Calculated properties

crystal, space group, system, theory, result
AgGaTe₁.₂₅S₀.₇₅, #122, random solid solution, r²SCAN+rVV10, volume 26.4 Å3/atom
Y4AuTe3, Cmmm, "(010) surface, ending in Y over 2 Te", r²SCAN+rVV10, WF 3.07 eV